ωB97M-V//ωB97X-D3(BJ) run on gaseous AsCl2(hmds), name: (bis(trimethylsilyl)amino)dichloroarsine (remark: not checked against measurements) finished: vertical ionization energy = 9.23 eV, adiabatic IP = 8.59 eV, AEA = 1.67 eV, VDE of the anion = 3.57 eV
ωB97M-V//ωB97X-D3(BJ) run on gaseous Ni(CO)(PF3), name: carbonyl(trifluorophosphine)nickel (remark: not checked against measurements; unsure, as CCSD(T) disagrees; the double hybrid and the other functionals disagree) finished: vertical ionization energy = 7.88 eV, adiabatic IP = 7.19 eV
PBE0-D3(BJ)//ωB97X-D3(BJ) run on gaseous Co(NO), name: nitrosylcobalt (remark: the double hybrid and the other functionals disagree; a ground state's spin is unsure; lacks the spin-orbit correction) finished: vertical ionization energy = 7.44 eV
ωB97M-V//ωB97X-D3(BJ) run on gaseous PdMe2(PMe3), name: dimethyl(trimethylphosphine)palladium (remark: not checked against measurements) finished: vertical ionization energy = 7.51 eV, adiabatic ionization potential with rearrangement of the cation = 5.42 eV, AEA = 0.33 eV, VDE of the anion = 0.70 eV
ωB97M-V//ωB97X-D3(BJ) run on gaseous V(NCO)4, name: tetrakis(isocyanato)vanadium (remark: not checked against measurements; far from the other functionals) finished: vertical ionization energy = 9.23 eV, AEA = 4.39 eV, VDE of the anion = 5.08 eV
CCSD(T)//ωB97X-D3(BJ) run on gaseous Mo(PhEt), name: (ethylbenzene)molybdenum (remark: not checked against measurements) finished: vertical ionization energy = 5.80 eV, adiabatic IP = 5.77 eV, E(neutral) − E(anion) with both at the neutral equilibrium geometry = 0.61 eV, AEA = 0.69 eV, VDE of the anion = 0.64 eV
PBE0-D3(BJ)//ωB97X-D3(BJ) run on gaseous YCl2(NEt2), name: dichloro(diethylamido)yttrium (remark: not checked against measurements) finished: vertical ionization energy = 7.93 eV, adiabatic IP = 7.44 eV, E(neutral) − E(anion) with both at the neutral equilibrium geometry = 0.29 eV, adiabatic electron affinity (AEA) for forming the rearranged anion = 1.02 eV, anion VDE (rearranged anion structure) = 1.23 eV
B2GP-PLYP-D3(BJ)//ωB97X-D3(BJ) run on gaseous TaO(OH)(OtBu)2, name: bis(tert-butoxo)(hydroxo)oxotantalum (remark: not checked against measurements) finished: vertical ionization energy = 9.83 eV, adiabatic IP = 9.31 eV
CCSD(T)//ωB97X-D3(BJ) run on gaseous Ru(MeCp)H, name: hydrido(methylcyclopentadienyl)ruthenium (remark: not checked against measurements) finished: vertical ionization energy = 7.38 eV, adiabatic IP = 7.07 eV, E(neutral) − E(anion) with both at the neutral equilibrium geometry = 0.45 eV
PBE0-D3(BJ)//ωB97X-D3(BJ) run on gaseous Cr(CO)5(CNMe), name: pentacarbonyl(methyl isocyanide)chromium (remark: the double hybrid and the other functionals disagree) finished: vertical ionization energy = 7.66 eV
r2SCAN-D4//ωB97X-D3(BJ) run on gaseous Te(NH2)(OtBu), name: amido(tert-butoxo)tellurium (remark: not checked against measurements) finished: vertical ionization energy = 7.78 eV, adiabatic IP = 7.38 eV, AEA = 0.85 eV, VDE of the anion = 2.07 eV
ωB97M-V//ωB97X-D3(BJ) run on gaseous La(NH2)(NMe2)2, name: amidobis(dimethylamido)lanthanum (remark: not checked against measurements) finished: vertical ionization energy = 7.31 eV, adiabatic IP = 6.65 eV, E(neutral) − E(anion) with both at the neutral equilibrium geometry = 0.04 eV, AEA = 0.19 eV, VDE of the anion = 0.35 eV